Simulation summary

the Zr3SnN(100) surface (Cmcm) (film thickness 3.4 Å) was studied in r2SCAN meta-GGA, where its workfunction equals 3.4 eV.

Within r2SCAN+D4+SOC, the La3Cu2Zn(110) surface (P4/mmm) (film thickness 7.7 Å) is found to have a workfunction of 2.9 eV.

the Pt4Pd5Zn4(110) surface (I4/m) (film thickness 13.7 Å) was studied in HSE06 hybrid DFT, where its computed E_gap equals 0.0 eV.

Within HSE06+D3(BJ), PtS4F (P-1) is found to have a computed largest energy gap near the Fermi level of 2.438 eV and a computed HOMO-LUMO energy gap ΔE_HL of 2.438 eV.

Within r2SCAN meta-GGA, Mg4Ta3TiN8 (R-3m) is found to have a unit-cell parameter a of 6.082 Å and a length of lattice vector c of 15.35 Å.

Within r2SCAN meta-GGA, the Cr8Co(110) surface (I4/mmm) (film thickness 11.9 Å) (remark: doubtful) is found to have a surface energy γ of 2.7 J/m^2.

Within DFT (PBEsol), KSnBr3 (Cmcm) is found to have an average electron effective mass of 0.47 mₑ.

Hf at the Y position in Y2Pt2Bi (P4/mbm) (1 out of 12) was studied in SOGGA (remark: doubtful), where its near-Fermi-level density of states (DOS, window half-width ≈ 0.4 eV) equals 0.418 states/eV per atom.

Within rVV10, W at the Mo position in MoAl5 (P6322) (1 out of 6) (remark: doubtful: it includes the strain energy of another functional's geometry) is found to have a substitutional energy of 0.5 eV.

the LaNiO6I(11-20) surface (P312) (film thickness 5.2 Å) was studied in HSE12s, where its computed E_gap equals 2.6 eV.

Ta at the Ti position in A15 Ti3Au (1 out of 24) was studied in r2SCAN meta-GGA, where its unit-cell parameter a equals 5.088 Å, its doped-site bond distance d_avg, averaged over the 14 nearest neighbours equals 2.964 Å and its change in cell volume per atom equals 0.266 %.

Within DFT-LDA, the (001) surface of Sr2Ga3 (Cmcm) (8.6 Å film) (remark: doubtful: it includes the strain energy of another functional's geometry) is found to have a surface energy γ of 1.0 J/m^2.